Calculations on an O atom (bonded to 3 In and 1 Zn; 2.69 Å from the defect) at an O vacancy holding one H (charge +1; as H on metal; the missing O was bonded to 3 In and 1 Zn; nearest metals In at 1.9 Å, In at 2.5 Å, Zn at 2.6 Å, In at 2.7 Å and In at 3.3 Å) in amorphous indium gallium zinc oxide with an atomic ratio of In:Ga:Zn = 2:1:1 with DFT (r2SCAN) (remark: not checked against measurements; a learned potential made the glass; includes a lasting rearrangement of the glass; without the cell's charged background, about 0.2 eV higher per unit of positive charge; with the core hole its sign may differ) yield an initial-state O 1s binding-energy shift (relative to its element's mean in the defect-free film) of -0.14 eV and an initial-state O 1s binding-energy shift (relative to the same atom without the defect) of 0.28 eV.
With HSE06 on r2SCAN geometries, we obtain for vacancy-assisted Mo migration in niobium nitride (NbN) [P-6m2] (substitutional on the Nb site, paired with V_Nb) (remark: not checked against measurements; a hybrid on so coarse a k-mesh is unreliable in a metal; activation energies built on it missed their lab check) a migration barrier (along [001]) of 3.34 eV.
Calculations on an ordered alloy with Be on 1 of 16 Si sites in Si [Fd-3m] (neutral Si15Be cell of symmetry F-43m, in tension along [111], other stresses relaxed) with DFT (r2SCAN) yield a true tensile stress (at 15% tensile strain) of 19.1 GPa, a true tensile stress (at 17.5% tensile strain) of 21.0 GPa, a true tensile stress (at 20% tensile strain) of 21.9 GPa, a true tensile stress (at 22.5% tensile strain) of 21.7 GPa and a true tensile stress (at 25% tensile strain) of 21.1 GPa.
Calculations on Mn in solid solution in dititanium nitride (Ti2N) [P42/mnm] (rich limits from the elemental reference phases or the onset of spontaneous vacancy formation, neglecting secondary compound phases) with PBEsol on r2SCAN geometries (remark: not checked against measurements) yield an equilibrium activation energy of diffusion as an interstitial, from its most stable site (Ti-rich) of 2.13 eV and an equilibrium activation energy of diffusion as an interstitial, from its most stable site (N-rich) of 4.34 eV.
Calculations on the gas-phase dissociation HNEt2 → CH3CH2NHCH2CH2 + H (parent molecule: diethylamine) with r2SCAN-D4//ωB97X-D3(BJ) (remark: not checked against measurements) yield a bond dissociation energy at 0 K of 4.08 eV.
With rev-vdW-DF2 on r2SCAN+rVV10 geometries, we obtain for free-standing monolayer h-BN with a four-atom hole (one N and its three neighbours) whose 6 rim atoms each carry one H, plus one adsorbed Hf atom (remark: the same calculation in r2SCAN+rVV10 missed its lab check) an energy relative to the free atom (at the transition state for passing through) of 0.21 eV and an energy relative to an adatom on the pristine sheet (at the transition state for passing through) of 0.98 eV.
With rev-vdW-DF2, we obtain for chain-C6 adsorbed on Si-terminated tetragonal MoSi2(112) (chain-C6: a chain of bare carbon atoms) a net Bader charge on the adsorbate of -5.86 e, a work function change on adsorption (one adsorbate per 1.24 nm²) of -0.01 eV and a highest harmonic wavenumber of the adsorbate of 1298 cm-1.
Calculations on gaseous TaCl4(StBu) (name: (tert-butanethiolato)tetrachlorotantalum) with PBE0-D3(BJ)//ωB97X-D3(BJ) (remark: not checked against measurements) yield a vertical ionization energy of 9.48 eV, an adiabatic ionization energy of 8.37 eV, a vertical electron affinity of 2.24 eV, an adiabatic electron affinity of 2.46 eV and an anion vertical detachment energy of 2.70 eV.
Calculations on S substituting for C (S_C) in 4H-silicon carbide [P63mc] (C_h site, net magnetic moment 1 μB when the charge is +1 and 0 μB when it is 0) with DD-r2SCAN (remark: such values missed their lab check) yield an emission width at 0 K (hole capture at charge 0) of 0.51 eV.
Calculations on a Si dangling bond (backed by two Si and one O) with added O near the interface of HfO2 on Si(001) (0.5 Å beneath the top (001) surface of Si in contact with HfO2, interface 1) with HISS (remark: one site in one model; the site was built around H, so may be tight; a lower structure may be missing; the passivant also bonds to other atoms; not checked against measurements) yield a passivation reaction energy (negative if exothermic) exchanging atoms with O2 molecules (Fermi level at mid-gap of Si) of -3.69 eV and a passivation reaction energy (negative if exothermic) from H2O, releasing H2 (Fermi level at mid-gap of Si) of -0.93 eV.
Calculations on a complex of a N vacancy and Al substituting for Si (V_N–Al_Si) in beta-silicon nitride (charge -1, spin 1/2, on the N site with 3 Si at a mean 1.73 Å, about Cs symmetry, nucleus: N with 3 Si at 1.72 to 1.75 Å, 4.55 Å from the atom with the most spin) with PBEsol on HSE06 geometries yield an isotropic ¹⁴N hyperfine coupling a of 28.0 MHz, an axial ¹⁴N hyperfine coupling b (A∥ = a + 2b) of 4.03 MHz, a quadrupole coupling eQVzz/h of ¹⁴N of -1.98 MHz and a net spin on the atom (in its Voronoi cell) of 0.085 electrons.
With r2SCAN+rVV10, we obtain for the reaction Hf(NMe2)4 → C8H23HfN4* + H* (by C-H scission; Hf(NMe2)4 = tetrakis(dimethylamido)hafnium) at a full inhibitor layer of methanesulfonic acid (bound by MeSO3H → CH3SO3* + ½ H2; 5.4 per nm²), less one molecule per cell, on clean Cu(111) (surface cell area 1.48 nm²) (remark: not checked against measurements; the inhibitors move aside, over an unknown barrier; the reference layer relaxed to a lower form) a reaction energy (from the separated reactants to the adsorbed products) of -1.76 eV.
Calculations on the reactant complex of the gas-phase oxidative addition Ru(tmm)(CO)2 + CH3OH → RuH(CH3O)(tmm)(CO)2 (singlet; tmm: trimethylenemethane) with PW6B95-D3(BJ)//ωB97X-D3(BJ) (remark: not checked against measurements) yield an enthalpy at 298 K relative to the separated reactants of -69.2 kJ/mol.
Calculations on an O atom (bonded to 3 In and 1 Ga; 3.53 Å from the defect) at interstitial H (charge +1; as a hydroxyl; nearest metals Ga at 2.6 Å, Zn at 2.7 Å, In at 2.7 Å, In at 3.0 Å and In at 3.0 Å) in a-InGaZnO4 (cooling rate 270 K/ps) with HSE06 on r2SCAN geometries (remark: such values missed their lab check; a learned potential made the glass; includes a lasting rearrangement of the glass) yield a quadrupole coupling C_Q of ¹⁷O of -3.00 MHz.
Calculations on one triplet O2 molecule in amorphous Si4O5N2 (at one cell's bottleneck, in a ring of 6 Si, 3 N and 3 O atoms, centred 1.85 Å from the nearest atom of the undisturbed glass, closest contact O to O 2.47 Å) with transition-state theory on r2SCAN+rVV10 (remark: not checked against measurements; a learned potential made the glass; the search can miss sites where the gas takes an electron or reacts; uncertain by an order of magnitude or more; a real film may be far more permeable) yield a log10 of the permeability in mol/(m s Pa) (that cell's, dilute gas, 25 °C) of -31.7, a log10 of the permeability in mol/(m s Pa) (that cell's, dilute gas, 200 °C) of -25.7, a log10 of the permeability in mol/(m s Pa) (that cell's, dilute gas, 400 °C) of -22.5 and a log10 of the permeability in mol/(m s Pa) (that cell's, dilute gas, 900 °C) of -19.2.
With ωB97M-V/SMD//B3LYP-D4, we obtain for the first intermediate in the aqueous cleavage of the Si-N bond of Si(NHSiH3)2(NH2)-NH2 (a cluster model of silicon nitride) by HF (3 further explicit waters, etchant at 1 mol/L, associative path; at this point: adduct) a Si-N Wiberg bond order (bond to the leaving group) of 0.74, an intrinsic atomic orbital charge on the central Si of 1.75 e, an intrinsic atomic orbital charge on the leaving N of -1.00 e and a Si-F Wiberg bond order (new bond) of 0.45.
Calculations on the gas-phase reaction ZnH(NEtMe) → ZnH(NHMe) + C2H4 with transition-state theory on ωB97M-V//PBE0-D3(BJ) (remark: not checked against measurements) yield a log10 of the high-pressure rate constant in s⁻¹ (200 °C) of -16.8, a log10 of the high-pressure rate constant in s⁻¹ (300 °C) of -11.5 and a log10 of the high-pressure rate constant in s⁻¹ (400 °C) of -7.8.
Calculations on the gas-phase reaction HfCp2Cl2 + Si(NH2)3 → HfCp2Cl + SiCl(NH2)3 (second reactant: a molecular model of a K centre, which is a threefold Si with an unpaired electron; surface modeled: silicon nitride) with transition-state theory with Eckart tunneling on PW6B95-D3(BJ)//ωB97X-D3(BJ) (remark: not checked against measurements; a far lower saddle may exist; another path may be far faster; strong spin-orbit coupling is left out) yield a log10 of the rate constant in cm³ molecule⁻¹ s⁻¹ (100 °C, high-pressure limit) of -16.6, a log10 of the rate constant in cm³ molecule⁻¹ s⁻¹ (200 °C, high-pressure limit) of -16.4, a log10 of the rate constant in cm³ molecule⁻¹ s⁻¹ (300 °C, high-pressure limit) of -16.3 and a log10 of the rate constant in cm³ molecule⁻¹ s⁻¹ (400 °C, high-pressure limit) of -16.2.
Calculations on adsorbed Co(CO) on Si-terminated CoSi2(111) with rev-vdW-DF2 yield a shortest bond from adsorbate Co to surface Si of 2.29 Å, a shortest bond from adsorbate Co to surface Co of 2.60 Å, a Co-C bond length within the adsorbate of 1.75 Å and a C-O bond length within the adsorbate of 1.16 Å.
Calculations on a complex of an interstitial H atom and P substituting for Si (H_i–P_Si) in low quartz (silica) (defect charge of 0) with DFT (r2SCAN) (remark: such values missed their lab check) yield an initial-state O 1s binding-energy shift from the perfect crystal (one atom 3.3 Å from the defect's centre) of 0.02 eV, an initial-state Si 2p binding-energy shift from the perfect crystal (one atom 3.3 Å from the defect's centre) of 0.03 eV, an initial-state O 1s binding-energy shift from the perfect crystal (one atom 3.6 Å from the defect's centre) of 0.03 eV, an initial-state Si 2p binding-energy shift from the perfect crystal (one atom 3.6 Å from the defect's centre) of 0.07 eV, an initial-state Si 2p binding-energy shift from the perfect crystal (one atom 3.8 Å from the defect's centre, the lower in value of 2 sorts there) of -0.08 eV and an initial-state Si 2p binding-energy shift from the perfect crystal (one atom 3.8 Å from the defect's centre, the higher in value of 2 sorts there) of 0.03 eV.
With transition-state theory on rev-vdW-DF2//r2SCAN+rVV10, we obtain for the reaction O-H* + Hf(OtBu)4 → O-Hf(OtBu)3* + tBuOH (Hf(OtBu)4 = tetrakis(tert-butoxo)hafnium) at a full inhibitor layer of butanethiol (bound by BuSH + OH* → C4H9S* + H2O; 3.3 per nm²), less one molecule per cell, on amorphous HfO2 surface with an OH density of 6.7 nm⁻² (at a gas pressure of 10 Pa, in a 1.19 nm² simulation cell) (remark: not checked against measurements; an unconfirmed saddle; crowded by its periodic images; one patch of a glass that a learned potential made; the separated products may be too high; with estimated vibrations) a log10 of the net rate per site in s⁻¹, ignoring competing reactions (150 °C) of -2.3, a log10 of the net rate per site in s⁻¹, ignoring competing reactions (250 °C) of -3.2 and a log10 of the net rate per site in s⁻¹, ignoring competing reactions (350 °C) of -3.7.
With optB88-vdW//rev-vdW-DF2, we obtain for CH3CCHC(CH2)O* → CH3CCHCCH2* + O* on Ni/Si-terminated NiSi(111) (remark: not checked against measurements) a reaction energy (each species adsorbed separately) of -1.34 eV.
With ωB97M-V/SMD//B3LYP-D4, we obtain for the intermediate in the aqueous oxidation of the Si-H bond of Si(SiH3)2F-H (a cluster model of silicon) by peracetic acid (3 further explicit waters, etchant at 1 mol/L, multistep oxidation; at this point: adduct) a Si-H Wiberg bond order (bond to the leaving group) of 0.89, an intrinsic atomic orbital charge on the central Si of 0.76 e, an intrinsic atomic orbital charge on the leaving H of -0.17 e and a Si-O Wiberg bond order (new bond) of 0.36.
Calculations on a free-standing (111) slab, 0.73 nm thick, of molybdenum (Mo) [Im-3m] (8-monolayer film, J ∥ [10-1], 300 K) with RPBE on rescaled r2SCAN geometries (remark: not checked against measurements) yield a ballistic conductance per width of 7.13 G₀/nm, a ballistic conductance per cross-sectional area of 0.753 ×10¹⁵ S/m², a ratio to the bulk's ballistic conductance per area of 0.645 and a ratio to the bulk's conductivity (at the same constant relaxation time) of 0.249.
Calculations on the gas-phase silylation reaction MoO2Cl2 + Si2H6 → MoO2(SiH3)Cl + SiH3Cl with CCSD(T)//ωB97X-D3(BJ) (remark: not checked against measurements; DFT didn't confirm the whole path; part of the path wasn't followed, so the barrier may be higher; its basis overbinds saddles with such heavy atoms, so the barrier is probably too low) yield a transition-state enthalpy at 298 K (relative to the separated reactants, singlet path) of 130.6 kJ/mol.
Calculations on Nb substituting for In (Nb_In) in zinc-blende indium phosphide (neutral defect with 2 unpaired electrons, concentration 1 × 10²⁰ cm⁻³) with PBEsol (partly with r2SCAN force constants) + T-matrix and Boltzmann transport (remark: the same calculation in r2SCAN missed its lab check; leaves out scattering by the defect's spin or reorientation; from a small supercell, whose images affect the defect strongly) yield a lattice thermal conductivity at 300 K (free paths limited by boundaries to 20 nm) of 3.89 W/(m K), a lattice thermal conductivity at 300 K (free paths limited by boundaries to 100 nm) of 8.77 W/(m K) and a lattice thermal conductivity at 300 K (free paths limited by boundaries to 1000 nm) of 18.2 W/(m K).
Calculations on MoCl5 on the pristine bixbyite Y2O3 (111) surface (molecular adsorption, coverage 0.52 nm⁻²) with r2SCAN+rVV10 (remark: at best metastable, as a reacted form is lower in r2SCAN+rVV10) yield a shortest bond from adsorbate Cl to surface Y of 2.86 Å, a shortest bond from adsorbate Mo to surface O of 1.80 Å and a largest change in Mo-Cl bond length on adsorption of 0.348 Å.
Calculations on the reaction CH3C(C)CHC(CH3)CH2O* → CH3C(C)CHC(CH3)CHO* + H* on Ru(10-11) with optB88-vdW//rev-vdW-DF2 (remark: the same calculation in rev-vdW-DF2 missed its lab check) yield an activation barrier from the adsorbed reactant of 0.66 eV.
Calculations on a W atom (bonded to 10 W at 2.61 to 3.24 Å and 2 Hf at 3.18 to 3.32 Å; in the electrode's outer plane) in a stack of HfO2 (amorphous) between the (110) faces of two tungsten electrodes with LAK ΔSCF on r2SCAN geometries (remark: atoms' shifts narrowly missed their lab check; one small model of the interface; the stack has a lower, rebuilt form) yield a core-level W 4f7/2 binding energy (from the Fermi level, calibrated to one measured line) of 30.65 eV and a core-level W 4f binding-energy shift (relative to the mean line inside the electrode) of -0.51 eV.
With PBEsol on r2SCAN geometries, we obtain for the antiphase domain boundary on (110) in indium arsenide (InAs) [F-43m] (after a lateral shift from the ideal structure, 2% in-plane biaxial compressive strain) (remark: not checked against measurements) a fault energy of 388 mJ/m².
Calculations on bis(ethylbenzene)molybdenum adsorbed on a full inhibitor layer of aniline (bound by aniline → C6H6N* + ½ H2; 4.5 per nm²) on clean (100)-oriented TiN surface (at a gas pressure of 10 Pa, in a 1.78 nm² simulation cell) with transition-state theory on optB88-vdW//r2SCAN+rVV10 (remark: not checked against measurements; a structure isn't fully relaxed; with estimated vibrations) yield a log10 of the equilibrium fractional coverage by the intact molecule, ignoring reactions (250 °C) of -6.6.
Calculations on the Cl dopant at the O site of amorphous In-Ga-O with cation ratio In:Ga = 2:1 (mean over sites, Fermi level at the conduction band minimum, against ½Cl2 and ½O2) with DD-PBE0 (remark: a learned potential made the glass; not checked against measurements; some sites trap no further electrons; some of its traps are shallow in r2SCAN, and may ionise in a larger cell) yield a formation energy (charge -1) of 3.57 eV.